Calculated properties

Compound, Space group, Case, Method, Result, lab value
AlSb, P42/mnm, "(101) surface, 11.3 Å film", HISS+SOC, "theoretical direct gap E_g,dir 1.907 eV", bulk AlSb (F-43m): smallest direct gap 2.21 eV (298 K)
Ga4AlP3Sb2, Cm, -, optPBE-vdW, "theoretical direct gap E_g,dir 0.664 eV", -
Cs3TaO4, I-42m, -, r2SCAN meta-GGA, "theoretical direct gap E_g,dir 3.741 eV", -
Be2CdSe3, Fdd2, -, GGA-PBEsol, "theoretical direct gap E_g,dir 2.323 eV", -
Cs2LaAgI6, -, "(10-10) slab, about 7 Å thick, with Cl for the outermost I", SG4, "theoretical direct gap E_g,dir 2.938 eV", -
CsICl6 (11-20), R-3m, 5.0 Å film, r2SCAN meta-GGA, "theoretical direct gap E_g,dir 2.424 eV", -
ScSeCl, Pmmn, "freestanding sheet, 3 layers", HSE06+D3, "theoretical direct gap E_g,dir 2.467 eV; directionally averaged hole effective mass (harmonic mean) 0.357 m₀", -
Cs2VOF5, I4mm, -, HSE06 hybrid DFT, "theoretical direct gap E_g,dir 4.920 eV", -